Simulation summary

crystal & case & method & remark & result \\
\hline
the reaction Al(dmap)Cl2* → AlCl2* + dmap* on Al/Cu-terminated θ-CuAl2(101) & dmap: 1-dimethylamino-2-propoxide & rev-vdW-DF2 & - & Al-N separation at the saddle point for the dissociating bond 3.45 angstrom; ν_imag of the transition state (magnitude, slab frozen) 48 cm^-1; net QTAIM charge on the adsorbate in the transition state -0.83 e; ZPE correction to the forward barrier -0.07 eV \\
the reaction AlH3(N(CH3)3)* → AlH3* + N(CH3)3* on Al-terminated D023-ZrAl3(110) & - & rev-vdW-DF2 & - & Al-N separation at the saddle point for the dissociating bond 3.17 angstrom; ν_imag of the transition state (magnitude, slab frozen) 50 cm^-1; net QTAIM charge on the adsorbate in the transition state -1.21 e; ZPE correction to the forward barrier -0.07 eV \\
the reaction Al(N(CH3)2)I* → AlI* + N(CH3)2* on Al/Cu-terminated η2-CuAl(001) (axes b < c < a) & - & rev-vdW-DF2 & a lower path, on which other bonds change too, may exist & Al-N separation at the saddle point for the dissociating bond 3.27 angstrom; ν_imag of the transition state (magnitude, slab frozen) 106 cm^-1; ZPE correction to the forward barrier -0.07 eV \\